Q: What does TASK give for an O vacancy near the amorphous SiO2/β-Ga2O3(-201) interface (4.2 Å into the amorphous SiO2 from interface 2, at a site bonded to 2 Si) (remark: one site in one model; the same calculation in HSE06 missed its lab check)?
A: The (+2/+1) defect level above EV of β-Ga2O3 is 2.28 eV and the (+1/0) defect level above EV of β-Ga2O3 is 2.61 eV.

Q: What does HISS give for an O vacancy with added H near the interface of amorphous Al2O3 on β-Ga2O3(-201) (6.0 Å into the β-Ga2O3 from interface 1) (remark: one site in one model; the passivant doesn't stay bonded at the defect; its depth differs with its charge; the same calculation in HSE06 missed its lab check)?
A: The (+3/+1) defect level above EV of β-Ga2O3 is 3.12 eV.